DFT results

With DFT-r2SCAN, we obtain for a dilute Cd solute in beta1-Cu3Al [Fm-3m] an enthalpy of solution of Cd substituting for Al of 0.57 eV, a heat of solution of cadmium on the aluminum sublattice at the solubility limit of 0.57 eV and a change in supercell volume on replacing one aluminum atom with cadmium of 6.0 Å3.